{"formula": "gas-phase reaction ReCp(CO)2(py) → ReCp(CO)(py) + CO", "case": "py: pyridine", "xc": "PBE0-D3(BJ)", "R(Re-C_LG) in the reactant, LG = leaving group [Å]": 1.885, "sum of Wiberg-Mayer bond orders to the leaving ligand": 1.28, "compliance-based force constant of the bond that breaks [N/m]": 410, "QTAIM charge of the leaving ligand in the reactant [e]": -0.42, "electronic dissociation energy to unrelaxed fragments [kJ mol⁻¹]": 352}
{"formula": "the gas-phase reaction ReCp(CO)2(NH3) → ReCp(CO)(NH3) + CO", "xc": "PBE0-D3(BJ)", "R(Re-C_LG) in the reactant, LG = leaving group [Å]": 1.884, "sum of Wiberg-Mayer bond orders to the leaving ligand": 1.31, "compliance-based force constant of the bond that breaks [N/m]": 417, "QTAIM charge of the leaving ligand in the reactant [e]": -0.44, "electronic dissociation energy to unrelaxed fragments [kJ mol⁻¹]": 361}